{"compound": "KMnCl₃", "space_group": "P4/mbm, tetragonal", "method": "r2SCAN+U", "principal component of the electric field gradient at the potassium site [×10²¹ V/m²]": 1.53, "EFG asymmetry parameter η at the K site": 0.44, "magnitude of the K quadrupole coupling constant [MHz]": 2.23, "highest K NQR frequency [MHz]": 1.15, "principal component of the electric field gradient at the manganese site [×10²¹ V/m²]": 1.01, "EFG asymmetry parameter η at the Mn site": 0.00}